DFT results

Compound  Symmetry  System  Method  Remark  Result
Nb2C  #164  -  PBEsol  -  electronic DOS in a window of about ±0.2 eV centered on the Fermi energy 0.482 states/eV per atom
TaVC2  #166  (10-10)-oriented surface, d_slab = 5.2 Å  rev-vdW-DF2  -  electronic DOS in a window of about ±0.2 eV centered on the Fermi energy 0.502 states/eV per atom
CuSnO2  P4mm  sheet, 3 layers  rev-vdW-DF2  doubtful  electronic DOS in a window of about ±0.2 eV centered on the Fermi energy 0.315 states/eV per atom
CdTi  #129  (100)-oriented surface, d_slab = 8.6 Å  PBEsol  -  electronic DOS in a window of about ±0.2 eV centered on the Fermi energy 1.050 states/eV per atom
2H-TaS2  #194  2D sheet, layer count 3  vdW-DF-cx  -  electronic DOS in a window of about ±0.2 eV centered on the Fermi energy 0.758 states/eV per atom
WGeSi  C2/m  (100) surface, 8.0 Å film  r2SCAN  -  electronic DOS in a window of about ±0.2 eV centered on the Fermi energy 0.534 states/eV per atom
AgCu4Al5  Cm  (010) surface, 8.2 Å film  r2SCAN  -  electronic DOS in a window of about ±0.2 eV centered on the Fermi energy 0.321 states/eV per atom
ordered W0.5Mo0.5Si2  #65  (010)-oriented surface, d_slab = 11.7 Å  LDA  -  electronic DOS in a window of about ±0.2 eV centered on the Fermi energy 0.420 states/eV per atom
CuSnS2  P4mm  sheet, 1 layer  LDA  doubtful  electronic DOS in a window of about ±0.2 eV centered on the Fermi energy 0.266 states/eV per atom
CuAu-type BiLi  -  -  r2SCAN  -  electronic DOS in a window of about ±0.2 eV centered on the Fermi energy 0.310 states/eV per atom; average v_F 13.92 10⁵ m/s
CoTa2  #140  (101)-oriented surface, d_slab = 9.7 Å  r2SCAN  -  electronic DOS in a window of about ±0.2 eV centered on the Fermi energy 1.001 states/eV per atom
CuIr2  #140  -  PBE  -  electronic DOS in a window of about ±0.2 eV centered on the Fermi energy 1.383 states/eV per atom
RuMo2TiN2  #44  -  PBE  -  electronic DOS in a window of about ±0.2 eV centered on the Fermi energy 0.539 states/eV per atom
Rh3W  #194  (0001)-oriented surface, d_slab = 10.8 Å  BLYP  -  electronic DOS in a window of about ±0.2 eV centered on the Fermi energy 1.055 states/eV per atom
NbTa2Si6  #21  -  PBEsol  -  electronic DOS in a window of about ±0.2 eV centered on the Fermi energy 0.373 states/eV per atom
FeTi2Hf  #123  (110)-oriented surface, d_slab = 6.3 Å  PBE  doubtful  electronic DOS in a window of about ±0.2 eV centered on the Fermi energy 1.115 states/eV per atom
NbTa2CN2  #38  -  PBEsol  -  electronic DOS in a window of about ±0.2 eV centered on the Fermi energy 0.231 states/eV per atom
ordered PtGe0.5Si0.5  #26  (010)-oriented surface, d_slab = 18.3 Å  PBE  -  electronic DOS in a window of about ±0.2 eV centered on the Fermi energy 0.385 states/eV per atom
ZnLi2  #160  -  PBE  -  electronic DOS in a window of about ±0.2 eV centered on the Fermi energy 0.388 states/eV per atom; average v_F 8.660 10⁵ m/s
MoTiSi2  -  (100)-oriented slab, film thickness ~8 Å, plane indexed on the ordered lattice  PBE+rVV10L  -  electronic DOS in a window of about ±0.2 eV centered on the Fermi energy 0.738 states/eV per atom
Sn2Ag  #139  -  AM05  -  electronic DOS in a window of about ±0.2 eV centered on the Fermi energy 0.389 states/eV per atom
CsLaSi4  C2221  (110) surface, 6.7 Å film  PBE  doubtful  electronic DOS in a window of about ±0.2 eV centered on the Fermi energy 0.310 states/eV per atom
HfZr2N3  I4/mmm  (110) surface, 4.6 Å film  r2SCAN  -  electronic DOS in a window of about ±0.2 eV centered on the Fermi energy 0.454 states/eV per atom
HfZrCN  P3m1  (11-20) surface, 8.0 Å film  PBE  -  electronic DOS in a window of about ±0.2 eV centered on the Fermi energy 0.489 states/eV per atom